r2SCAN+rVV10, with independent particles run on Sr2N [R-3m] finished: imaginary refractive index k of the film at 365 nm = 1.17, refractive index n of the film at 365 nm = 1.83
r2SCAN, with independent particles run on TiNb3S6 [P6322] finished: imaginary refractive index k of the film at 365 nm = 1.66, refractive index n of the film at 365 nm = 3.12
r2SCAN, with independent particles run on Sc2ZnN [P63/mmc] finished: imaginary refractive index k of the film at 365 nm = 1.44, refractive index n of the film at 365 nm = 2.32
r2SCAN, with independent particles run on MgNi4Pt [F-43m] finished: imaginary refractive index k of the film at 365 nm = 3.15, refractive index n of the film at 365 nm = 1.77
r2SCAN, with independent particles run on NbMoSe4 [P-6m2] finished: imaginary refractive index k of the film at 365 nm = 1.53, refractive index n of the film at 365 nm = 3.15
r2SCAN+rVV10, with independent particles run on Er2NiIn2Sn4 [Cmmm] finished: imaginary refractive index k of the film at 365 nm = 3.21, refractive index n of the film at 365 nm = 2.22
r2SCAN+U with the gap of HSE06, with independent particles run on CaVO2 [I41/amd] finished: imaginary refractive index k of the film at 365 nm = 0.00, refractive index n of the film at 365 nm = 2.20
r2SCAN, with independent particles run on B27-TiB finished: imaginary refractive index k of the film at 365 nm = 2.41, refractive index n of the film at 365 nm = 2.92
r2SCAN, with independent particles run on V5Mo [P-3m1] finished: imaginary refractive index k of the film at 365 nm = 3.50, refractive index n of the film at 365 nm = 3.73
r2SCAN, with independent particles run on RuO3 [P6322] finished: imaginary refractive index k of the film at 365 nm = 2.49, refractive index n of the film at 365 nm = 1.14
r2SCAN, with independent particles run on Ti3Mn2In [P4/mmm] finished: imaginary refractive index k of the film at 365 nm = 3.61, refractive index n of the film at 365 nm = 3.06
r2SCAN+U with the gap of HSE06, with independent particles run on Fe4Ti2O9 [Cc] finished: imaginary refractive index k of the film at 365 nm = 0.48, refractive index n of the film at 365 nm = 2.56
r2SCAN, with independent particles run on HfZr5N6 [C2/m] finished: imaginary refractive index k of the film at 365 nm = 0.61, refractive index n of the film at 365 nm = 0.90
r2SCAN, with independent particles run on Nd2Pd3Pb5 [Cmc21] finished: imaginary refractive index k of the film at 365 nm = 2.77, refractive index n of the film at 365 nm = 2.03
r2SCAN, with independent particles run on BaAu2Bi2 [P21/m] finished: imaginary refractive index k of the film at 365 nm = 2.53, refractive index n of the film at 365 nm = 2.21
r2SCAN+U with the gap of HSE06, with independent particles run on Li4Ni3Ti3Nb2O16 [Cm] finished: imaginary refractive index k of the film at 365 nm = 0.01, refractive index n of the film at 365 nm = 2.37
r2SCAN, with independent particles run on Si3C [P-4m2] finished: imaginary refractive index k of the film at 365 nm = 1.12, refractive index n of the film at 365 nm = 4.40
r2SCAN+rVV10, with independent particles run on V [Im-3m] finished: imaginary refractive index k of the film at 365 nm = 3.53, refractive index n of the film at 365 nm = 4.18
r2SCAN, with independent particles run on Zr2Se [Pnnm] finished: imaginary refractive index k of the film at 365 nm = 2.54, refractive index n of the film at 365 nm = 2.45
r2SCAN, with independent particles run on BaLaBi [I4/mmm] finished: imaginary refractive index k of the film at 365 nm = 2.02, refractive index n of the film at 365 nm = 2.57
r2SCAN+rVV10, with independent particles run on MnTa3S6 [P6322] finished: imaginary refractive index k of the film at 365 nm = 1.26, refractive index n of the film at 365 nm = 3.08
r2SCAN, with independent particles run on alpha-Sm finished: imaginary refractive index k of the film at 365 nm = 3.06, refractive index n of the film at 365 nm = 1.64
r2SCAN, with independent particles run on Sc2O [I41/amd] finished: imaginary refractive index k of the film at 365 nm = 1.86, refractive index n of the film at 365 nm = 1.83
r2SCAN, with independent particles run on Hf2Zr2O [P4/mmm] finished: imaginary refractive index k of the film at 365 nm = 2.62, refractive index n of the film at 365 nm = 1.81
r2SCAN, with independent particles run on HfGeSe [P4/nmm] finished: imaginary refractive index k of the film at 365 nm = 2.02, refractive index n of the film at 365 nm = 3.57
r2SCAN with the gap of HSE06, with independent particles run on YWB4 [Pbam] finished: imaginary refractive index k of the film at 365 nm = 2.54, refractive index n of the film at 365 nm = 3.07
r2SCAN, with independent particles run on Ti6ON2 [P-31m] finished: imaginary refractive index k of the film at 365 nm = 2.48, refractive index n of the film at 365 nm = 2.70
r2SCAN, with independent particles run on Sc5O7 [C2/m] finished: imaginary refractive index k of the film at 365 nm = 0.03, refractive index n of the film at 365 nm = 2.02
r2SCAN, with independent particles run on CaCu4As3 [P4/mmm] finished: imaginary refractive index k of the film at 365 nm = 2.31, refractive index n of the film at 365 nm = 2.62
r2SCAN, with independent particles run on In3Se4 [Fd-3m] finished: imaginary refractive index k of the film at 365 nm = 1.21, refractive index n of the film at 365 nm = 3.23
r2SCAN, with independent particles run on Hf3MnPt12 [P4/mmm] finished: imaginary refractive index k of the film at 365 nm = 3.43, refractive index n of the film at 365 nm = 2.88
r2SCAN, with independent particles run on ScIrSb [Pnma] finished: imaginary refractive index k of the film at 365 nm = 2.41, refractive index n of the film at 365 nm = 2.86